Calculated properties

| compound | symmetry | case | theory | distance from S to its nearest atom (in the bulk, charge +2) [Å] | Löwdin charge of S (in the bulk, charge +2) [e] |
|---|---|---|---|---|---|
| SiC | P63mc | S substituting for C at the 90° C-core basal Shockley partial, 4H polytype, Burgers vector 1/3⟨1-100⟩, line along ⟨11-20⟩, glide plane (0001), core structure: glide set, with the single-period reconstruction, one defect per 12.3 Å of line | r2SCAN meta-GGA | 2.18 | 0.00 |